PBEsol gives LiTlGeF6 in P312 a formation enthalpy of -2.50 eV atom⁻¹. r2SCAN gives CuLaSn3 in I4mm a formation enthalpy of -0.36 eV atom⁻¹. RPA@r²SCAN predicts that Na2MgSiS4 in I-42m has a formation enthalpy of -1.40 eV atom⁻¹. r²SCAN+rVV10 predicts that MnHfF6 in R-3 (remark: doubtful: it relaxed to a cell whose proportions differ from the given one's by over 8%) has a formation enthalpy of -3.65 eV atom⁻¹.